Compound, Space group, Case, Theory, Remark, Result
InSbSe3, "R3m, #160", "isolated sheet, 1L", HSE06, doubtful, ionization potential 6.16 eV
Chevrel-phase lanthanum molybdenum sulfide, -, "neutral missing Mo atom, 30-atom supercell, referenced to the pure elements", r2SCAN, -, defect formation energy 2.65 eV
HfZr2W3N6, P-6, -, PBEsol, -, density of states within about 0.4 eV of the Fermi level 0.134 states/eV per atom; energy of mixing from HfWN2 and ZrWN2 in the P-6 structure 8.173 meV/atom
FeMnNiPd (110), "P4mm, #99", 3.8 Å thick film, r2SCAN, -, net moment 2.11 μB per atom
MgScGaO4, R3m, -, MACE-MPA-0 (machine-learned potential), -, lowest optical phonon at the zone centre (negative if imaginary) 113.5 cm⁻¹
B3 beryllium sulfide (110), -, 10.3 Å thick film, HSE06@PBE, -, ionization potential 7.12 eV
wurtzite ZnSe, P63mc, "neutral H interstitial, 36-atom cell", PBEsol, -, largest shift of a host atom 0.190 Å
pyrite-type silicon diphosphide, -, "neutral missing P atom, simulation box of 24 atoms", PBEsol, -, mean outward shift of the defect site's first shell of neighbours 0.051 Å; largest shift of a host atom 0.193 Å
hafnium germanate, "Cmmm, #65", "neutral antisite Ge on the Hf sublattice, simulation box of 24 atoms", HSE06@PBE, -, calculated widest gap near the Fermi level 3.041 eV; calculated gap between filled and empty levels 3.041 eV
iron rhodium, -, "film, in (110) orientation,, ~10 Å thick, outermost Fe replaced by Mn", PBE, -, density of states within about 0.2 eV of the Fermi level 0.968 states/eV per atom; spin polarisation near the Fermi level -25.72 %; largest spin moment on one atom 3.768 μB
HfN6Zr5, "C2/m, #12", -, PBE, -, density of states within about 0.4 eV of the Fermi level 0.331 states/eV per atom
1T-hafnium disulfide, "P-3m1, #164", "isolated sheet, 4 monolayers", PBE+D3(BJ), -, electron affinity 5.24 eV